Computed values

[DFT (r2SCAN)] sodium gold hafnium telluride (NaAu₃HfTe₄) (P4̄3m, cubic), +3.6% biaxial strain in (001), no Poisson relaxation: electron effective mass = 0.13 m_e
[rev-vdW-DF2] Ge₄SF₆ (R3, rhombohedral): electron effective mass = 0.93 m_e
[N12] Co₃CuNi₂ intermetallic (P3m1, trigonal) (remark: doubtful: it includes the strain energy of another functional's geometry): formation energy = 0.04 eV/atom
[AM05+SOC] B2 IrAl (Pm-3m), at 16 GPa: density of states within about 0.2 eV of the Fermi level = 0.228 states/eV per atom, mean Fermi velocity = 4.655 10⁵ m/s
[rVV10] MoRe₂Se₂Te₄ (P3m1, trigonal): density = 8.164 g/cm³, mean distance to the nearest neighbour = 2.688 Å, lattice constant a = 3.578 Å, lattice constant c = 20.86 Å, mean distance from the Re site to its 6 nearest neighbours = 2.652 Å
[vdW-DF3-opt2] Ti₅NbCu₆ intermetallic (Immm, orthorhombic): density of states within about 0.4 eV of the Fermi level = 1.016 states/eV per atom
[PET-OMat-S (machine-learned potential)] neptunium phosphide (NpP₂) (P4/nmm, tetragonal): elastic constant C44 = 40.87 GPa, Poisson's ratio (Hill average) = 0.263, longitudinal speed of sound in a polycrystal = 4.335 km/s, transverse speed of sound in a polycrystal = 2.458 km/s, elastic Debye temperature = 309.4 K
[GW (G₀W₀@PBEsol)] barium bismuth tantalum oxide (Ba₂BiTaO₆) (R3̄, rhombohedral), at 6 GPa: onset of strong absorption (10 per μm) = 4.101 eV, reflectance at 589 nm = 15.09 %, refractive index at 589 nm = 2.270, extinction coefficient at 589 nm = 0.000, refractive index at 193 nm = 2.746, extinction coefficient at 193 nm = 1.283
[r2SCAN+D3(BJ)] C₁₂H₁₂N₂Te₂ (P1̄, triclinic): longest distance from N to its first shell of neighbours = 1.338 Å
[DFT (LDA)] Nb3Ru5Co4 (Pmmm): density of states within about 0.4 eV of the Fermi level = 1.092 states/eV per atom
[DFT (LDA)] tetradymite-type Bi₂Te₂Se (R3̄m, rhombohedral), uniaxial ε_[11̄00] = +1.5%, ε_⊥ = 0: energy relative to the unstrained cell = 1.813 meV/atom, uniaxial stress, positive in tension = 1.226 GPa
[DFT (r2SCAN)] RbKCu2C4 (P-4m2), at 6 GPa: volume = 18.6 Å³/atom
[r2SCAN+D3(BJ)] Cu₂TeI₆ (R3̄, rhombohedral): hole mass (harmonic mean over directions) = 0.740 m_e, shear modulus (Hill average) = 8.06 GPa, Young's modulus (Hill average) = 20.69 GPa, elastic constant C11 = 35.49 GPa, elastic constant C12 = 12.45 GPa
[DFT (PBEsol)] Zr₃Nb₃Ir₂ intermetallic (Pmm2, orthorhombic): volume = 17.8 Å³/atom
[DFT (r2SCAN)] PdIn₂ intermetallic (I4/mcm, tetragonal): computed band gap = 0.00 eV
[PET-OMAD-S (machine-learned potential)] BiTeS (C2/m, monoclinic), +2% biaxial strain in (001), no Poisson relaxation: energy relative to the unstrained cell = 4.442 meV/atom, mean in-plane stress, positive in tension = 1.121 GPa